DFT results

gas-phase oxidative addition Ir(acac)(CO) + N2H4 → Ir(acac)(NH2)2(CO), acac: acetylacetonate by transition-state theory with Eckart tunneling on PBE0-D3(BJ)//ωB97X-D3(BJ) (remark: the same calculation in ωB97M-V missed its lab check on rates; spin-contaminated; may be far slower at low pressure) → log10 of the high-pressure-limit rate constant (cm³ molecule⁻¹ s⁻¹) at 100 °C -15.3, log10 of the high-pressure-limit rate constant (cm³ molecule⁻¹ s⁻¹) at 200 °C -15.1, log10 of the high-pressure-limit rate constant (cm³ molecule⁻¹ s⁻¹) at 300 °C -14.9, log10 of the high-pressure-limit rate constant (cm³ molecule⁻¹ s⁻¹) at 400 °C -14.8
cleavage of the Ti–O bond by NH3 in water for the Ti(OH)3-OTi(OH)3 cluster model of TiO2, 1 M etchant, 3 more waters treated explicitly, bond from the metal to the incoming group forms first by ωB97M-V/SMD//B3LYP-D4 (remark: this method missed its lab check; includes the metal's uptake of water; the metal may hold too few waters; forms with a further bridge, which can be much lower, were left out) → ΔG of the reactant complex vs. separated reactants (25 °C) -9.0 kJ/mol, ΔG of TS1 for Ti-N bond formation at 25 °C with respect to the separate reactants 31.6 kJ/mol, Gibbs free energy at 25 °C of intermediate Int1 (after the metal binds a new ligand other than water, before bond cleavage) referenced to the infinitely separated reactants 0.8 kJ/mol, ΔG of TS2 vs. separated reactants (H transfer, 25 °C) 40.8 kJ/mol, Gibbs free energy change at 25 °C from the separated reactants to the second intermediate, with the bond intact and a new non-water ligand on the metal center 24.2 kJ/mol, free energy at 25 °C of the third activated complex (cleavage of the Ti-O bond) with the separated reactants taken as zero 44.7 kJ/mol
substrate-free ZrO2 film with a thickness of 16 cation layers, cut parallel to the (101) plane of the polar Pca21 crystal, bare slab, polar direction along c, face labels follow the polarization of the bulk-truncated structure by r²SCAN+rVV10 (remark: not checked against measurements; the film left that phase as it relaxed, and what it became depends on the search; the k-mesh can miss a band edge) → ionization potential E_vac − E_VBM at the positively polarized surface 6.42 eV, ionization potential of the negatively polarized surface 6.41 eV, electron affinity (positive polarization face) 2.43 eV, electron affinity (negative polarization face) 2.43 eV, theoretical VBM–CBM gap (counting any surface states) 3.99 eV
substrate-free Hf0.5Zr0.5O2 film with a thickness of 8 cation layers, cut parallel to the (111) plane of the polar Pca21 crystal, polar axis c, Hf and Zr in alternate planes, in-plane lattice relaxed, with areas as cut, bare by PBEsol on r²SCAN+rVV10 geometries (remark: not checked against measurements) → bulk energy of the parent phase with respect to monoclinic P21/c bulk 55.2 meV per cation, difference in vacuum energy level, positively poled face minus negatively poled face -2.99 eV
the reaction Rh(CH3C(O)CHC(CH2)O)(acac)* → Rh(acac)* + CH3C(O)CHC(CH2)O* on Rh(111) precovered with 2.5 I per nm², 1.57 nm² cell, acac: acetylacetonate by r²SCAN+rVV10//rev-vdW-DF2 (remark: the same calculation in rev-vdW-DF2 missed its lab check on clean surfaces' barriers; DFT didn't follow the whole path; the slab's lower magnetic state isn't used) → activation energy from the adsorbed reactant 1.55 eV, reverse E_a relative to isolated adsorbed products 0.97 eV
inward diffusion of O at the Ni/Si-terminated NiSi(111) surface, axes b < a < c, the most weakly bound atom of an adsorbed layer of 5.2 O atoms/nm² (4 per cell), with the others left on the surface, from its most stable site on the surface to that up to 2.15 Å deep by r²SCAN+rVV10 + harmonic transition-state theory on rescaled rev-vdW-DF2 geometries and vibrations (remark: not checked against measurements; the layer reconstructs the surface, and other reconstructions may be lower; rough, as the saddle is mainly a motion of other atoms; the saddle leads to a state with a displaced host atom) → decimal logarithm of the rate constant k in reciprocal seconds at 200 °C -14.5, decimal logarithm of the rate constant k in reciprocal seconds at 300 °C -9.7, decimal logarithm of the rate constant k in reciprocal seconds at 400 °C -6.3
elementary step Si2H6(ads) + Br(ads) → SiH3SiH2(ads) + HBr(ads) on the Si-terminated (10-12) surface of TaSi2 by r²SCAN+rVV10//rev-vdW-DF2 (remark: not checked against measurements; an adsorbate has partly split) → reaction energy with each species adsorbed separately 1.22 eV
HfSiO4 with an amorphous structure, reaction Hf-O + H2O → Hf-OH + H-O of one molecule with one Hf-O bond, scission of one 1.87 Å bond chosen for its low-energy product, with 6 O around the attacked hafnium and 2 Hf subtending 149° at the leaving oxygen by r²SCAN+rVV10 (remark: a learned potential made the glass; other bonds change too; the molecule splits at another bond first; the attacked bond doesn't fully break) → reaction-energy zero-point correction ΔZPE (free gas and pristine glass as reference) 0.10 eV